Computed values

compound, space group, theory, ΘD (elastic) [K]
In2S3, "C2/m, No. 12", DFT-r2SCAN, 296.4
CaGa2Se2Te2, Cccm, DFT-PBEsol, 197.0
Rh2PtCuAl4, "C222, No. 21", DFT-HSE06, 447.9
TaTi2Co9, "P-3m1, No. 164", MACE-MPA-0 (machine-learned potential), 446.3
Ti2MoAl5, "Pmmm, No. 47", DFT-PBEsol, 539.8
GdSnO, "C2/m, No. 12", SevenNet-l3i5 (machine-learned potential), 203.9
ordered Cd0.375Zn0.625S, "P3m1, No. 156", DFT-PBEsol, 288.3
K3Ta2NbO9, "Cmmm, No. 65", DFT-PBEsol, 634.5